Calculated properties

compound	symmetry	system	functional	remark	result
tetragonal Al₄Ni₃Pt	P4/mmm, #123	-	revPBE	-	calculated bandgap energy 0.0 eV
rhombohedral CaSrF₄(11-20) surface	R-3m, #166	7.9 Å thick film	PBEsol	-	electron affinity (EA) 1.0 eV
monoclinic Zr₂HfSe₆	C2/m, #12	2D slab, 2 ML	HSE06@PBE	-	calculated bandgap energy 1.1 eV
tetragonal BST50 (BaSrTi₂O₆)	P4mm, #99	Vac_O (q = 0) defect (site 1 of 4), cell size N_atoms = 30	PBE	doubtful: the moment doesn't fit the electron count, so bands are partly filled on this k-mesh	net spin magnetic moment per cell 1.362 μ_B; maximum local spin moment 0.226 μ_B
BiSbAsPO8	Pm	-	LDA	doubtful: it includes the strain energy of another functional's geometry	ΔE_mix vs. Pm BiSbAs₂O₈ and Pm BiSbP₂O₈ 9.244 meV/atom
orthorhombic PdCoGe₂	Pmn2₁, #31	-	revPBE	doubtful: it includes the strain energy of another functional's geometry	enthalpy of formation -0.2 eV per atom
tetragonal ditantalum silicide (Ta₂Si)	I4/mcm, #140	(101) surface, 5.9 Å thick film	PBE	-	average nearest-neighbor distance ⟨dNN⟩ 2.577 Å; distance between the top and bottom atomic planes of the slab 4.237 Å; minimum atomic pair distance r_min 2.517 Å
alpha-zirconium monosilicide(010) surface	Pnma, #62	5.7 Å thick film	PBE	-	D(E) averaged from about 0.2 eV below to about 0.2 eV above EF 0.415 states/eV per atom